an extra Li atom in densified amorphous SiO2, charge +1, Fermi level at mid-gap, mean over cells' lowest sites by r2SCAN+rVV10 on r2SCAN geometries (remark: not checked against measurements; the glass is a bond-switching model) → solution energy with bulk lithium as the reference state -2.05 eV, incorporation energy relative to an isolated Li atom -3.67 eV
gas-phase ion-pair formation e⁻ + In(C5Me5) → In⁺ + C5Me5⁻ + e⁻ by ωB97M-V//ωB97X-D3(BJ) (remark: not checked against measurements) → 0 K thermochemical threshold energy 7.33 eV
Sb_Ni defect 4.2 Å beneath the Al/Ni-terminated (110) surface of NiAl by RPBE on rescaled rev-vdW-DF2 geometries (remark: the same calculation in rev-vdW-DF2 missed its lab check on pure metals) → substitutional formation energy E_f (μ_Sb from gaseous SbH₃ minus 3/2 H₂, μ_Ni from ferromagnetic solid Ni) 2.95 eV
gas-phase fragmentation pathway [BaS]⁻ → [S]⁻ + Ba by ωB97M-V//ωB97X-D3(BJ) (remark: not checked against measurements) → ΔE of dissociation at 0 K 2.97 eV
polar orthorhombic (Pca21) HfO2 with Si on 3.12% of the cation sites and uncompensated vacancies on 1.56% of the O sites, stress-free, one quasi-random Hf31SiO63 cell by PBEsol (remark: not checked against measurements) → K_VRH 213 GPa, shear modulus G (VRH) 106 GPa
formation of P(O)(OH)₂(OSiH(SiH₃)₂) and SiH₄ from H₃PO₄ and SiH(SiH₃)₃ in water, 1 mol dm⁻³ in pure water, undissociated forms, no explicit solvent by ωB97M-V/C-PCM//B3LYP-D4 (remark: checked against only a few measurements) → reaction Gibbs energy ΔrG at 25 °C -60.2 kJ/mol
amorphous Al2O3 with 7.2 OH per nm², MoCl5 adsorbed on a full inhibitor layer of butylsilane (bound by SiH3(nBu) + H* → SiC4H11* + H2; 2.7 per nm²), less one molecule per cell,, 1.11 nm² cell by r2SCAN+rVV10 (remark: not checked against measurements; one patch of a glass that a learned potential made; the slab has a lower form) → E_ads of the molecule (negative = bound) -1.27 eV
Al₂O₃ on (0001) Al₀.₂₅Ga₀.₇₅N, O atom (bonded to 3 Al at 1.83 to 1.90 Å; 2.5 Å from the defect's centre; 1.3 Å into the amorphous Al2O3 from the interface at the N face (000-1) of Al0.25Ga0.75N) at an O vacancy (charge 0; 3.2 Å into the amorphous Al2O3 from the interface at the N face (000-1) of Al0.25Ga0.75N) in a stack by r2SCAN ΔSCF on HSE06 geometries (remark: atoms' shifts narrowly missed their lab check; one small model of the interface; the glass has partly ordered) → O 1s core-level shift relative to the same atom in the defect-free structure -0.04 eV
Ru2Si (Pnma), r2SCAN structure, axes b < a < c by r2SCAN + spin-orbit coupling → mean Fermi velocity vF 3.21 ×10⁵ m/s
free-standing (001)-cut membrane of rutile-structured TiO₂ (P42/mnm) comprising 10 cationic layers, (2×2) cell, NH-for-O substitution at a coverage of 4 per 84 Å² on each side by one-shot HSE06 on r2SCAN+rVV10 orbitals and geometries (remark: not checked against measurements; sensitive to the arrangement of H; the k-mesh can miss a band edge) → average ionization potential of the two surfaces 6.11 eV
8-formula-unit BaTiO₃ perovskite supercell with 1 Mg substituted for Ba, P4mm structure at its equilibrium lattice parameters by r2SCAN+rVV10 (remark: not checked against measurements) → greatest distance of any O atom from its ideal site 0.11 Å
oxygen vacancy (V_O) in amorphous indium gallium zinc oxide with In:Ga:Zn = 10:1:1, 177-atom supercell, sample 5, EF at the CBM, referenced to ½O₂ by r2SCAN (remark: a learned potential made the glass; not checked against measurements; the neutral vacancy may ionise in a larger cell) → site-minimum formation energy, charge 0 2.13 eV
amorphous SiO₂ film surface with an areal OH density of 4.1/nm², (1-ethyl-1,4-cyclohexadiene)(ethylbenzene)ruthenium adsorbed on a full inhibitor layer of (dimethylamino)trimethylsilane (bound by SiMe3(NMe2) + H* → SiC3H9* + C2H7N; 2.8 per nm²), less one molecule per cell,, cell footprint 1.45 nm² by HSE06-D3(BJ)//r2SCAN+rVV10 (remark: not checked against measurements; one patch of a glass that a learned potential made; the slab has a lower form) → E_ads of the molecule (negative = bound) -0.94 eV
2-atom Au cluster on Ru(0001), with a full layer of H in fcc hollows, lowest-energy structure found, unreacted with the surface by PBEsol (remark: the same calculation in r2SCAN+rVV10 missed its lab check; rests on an intact structure that is metastable against reacting with the surface) → energy per atom to break the cluster up completely into isolated adatoms on the surface 0.07 eV, single-atom removal energy, referenced to an isolated adatom on the surface 0.13 eV, energy per atom relative to the bulk metal 1.40 eV, binding energy per atom relative to free atoms (positive = bound) 2.34 eV
β-Si₃N₄(0001) with a mixed termination of 6.0 NH₂ nm⁻² and 6.0 NH nm⁻², etch step (*N)SnF3 + HF(g) + H2O(g) → *NH + H2O(g) + SnF4(g) (HF breaking the last Sn-N back bond, with H2O as the proton's relay; once the site has reacted with 2 HF; Sn in place of the reacting Si atom; the site also has a dative bond to *NH; the site also has a dative bond to *NH2), computational cell spanning 1.50 nm² in the surface plane by r2SCAN+rVV10 → d(N–H) of the new bond in the product 1.02 Å
amorphous InGaZnO4 (cooled at 3 K/ps), defect-free by HSE06 ΔSCF on r2SCAN geometries (remark: such values missed their lab check; a learned potential made the glass) → change in the mean binding-energy difference O 1s less Ga 2p (relative to crystalline β-Ga2O3, mean over 7 quenched samples) -0.24 eV, change in the mean binding-energy difference O 1s less Ga 2p (relative to crystalline β-Ga2O3, lowest of 7 quenched samples) -0.28 eV, change in the mean binding-energy difference O 1s less Ga 2p (relative to crystalline β-Ga2O3, highest of 7 quenched samples) -0.18 eV, 1σ spread of the change in the mean binding energy difference (O 1s − Ga 2p) across 7 quenched samples 0.04 eV, change in the mean binding-energy difference O 1s less In 3d (relative to crystalline In2O3, mean over 7 quenched samples) 0.12 eV, change in the mean binding-energy difference O 1s less In 3d (relative to crystalline In2O3, lowest of 7 quenched samples) -0.03 eV
H interstitial in amorphous In-Ga-Zn-O (In:Ga:Zn = 4:1:1), sample #7, 174 atoms by DD-PBE0 (remark: a learned potential made the glass; the activation energy is too high, to judge by measurements; corrected for the glass's own relaxation) → percolation barrier for migration, referenced to the deepest site, charge +1 1.15 eV
dissociative ionization of gaseous RuOCl into RuO + Cl⁺ + 2 e⁻ by electron impact by CCSD(T)//ωB97X-D3(BJ) (remark: not checked against measurements; some of this molecule's thresholds have a large triples correction; a ground state's spin is unsure) → 0 K thermochemical threshold energy 16.52 eV
the gas-phase reaction GaMe2(NHiPr) → GaMe2(NH2) + propene by transition-state theory on CCSD(T)//PBE0-D3(BJ) (remark: not checked against measurements) → lg(k∞/s⁻¹) at T = 200 °C -19.9, lg(k∞/s⁻¹) at T = 300 °C -14.1, lg(k∞/s⁻¹) at T = 400 °C -10.0
copper (Fm-3m, #225), freestanding 1.86 nm thick membrane with (111) surface orientation, made, slab of 9 atomic layers, ordered O adlayer (9 atoms/nm²) on the top surface, 300 K, transport along [10-1] by RPBE on rescaled r2SCAN geometries (remark: not checked against measurements; functionals differ widely on its moments) → ballistic conductance per unit width 19.5 G₀/nm, ballistic conductance per unit area 0.791 ×10¹⁵ S/m², ballistic conductance per area normalized to the bulk value 0.707, conductivity relative to bulk at the same constant relaxation time 0.495, ballistic conductance ratio G/G_clean (same crystallographic direction) 0.700
gas-phase reaction Pb(NEt2)4 → Pb(NHEt)(NEt2)3 + C2H4 by transition-state theory on PBE0-D3(BJ) (remark: not checked against measurements) → lg(k∞/s⁻¹) at T = 200 °C -11.2, lg(k∞/s⁻¹) at T = 300 °C -6.9, lg(k∞/s⁻¹) at T = 400 °C -3.9
gas-phase ion-pair process e⁻ + Hf(SH)₂ → Hf(SH)⁺ + SH⁻ + e⁻ by PBE0-D3(BJ)//ωB97X-D3(BJ) (remark: not checked against measurements) → 0 K thermochemical threshold energy 8.53 eV
silicon (Fd-3m, #227), Sn substituting for Si at the 30° Shockley partial, Burgers vector 1/6⟨112⟩, line along ⟨110⟩, glide plane (111), core structure: glide set, with its core atoms paired along the line, one defect per 15.4 Å of line by r2SCAN (remark: this method missed its lab check) → binding energy to the dislocation (positive = attractive) at a Fermi level 0.14 eV above the VBM 0.33 eV, binding energy to the dislocation (positive = attractive) at a Fermi level 0.73 eV above the VBM 0.33 eV
sinoite (disilicon dinitride oxide), Ar at an interstitial site, Δμi = 0 for all elements, relative to the elemental phases by r2SCAN with HSE06 band edges (remark: a lower state may be missing; not checked against measurements) → E_form (EF at midgap) 2.44 eV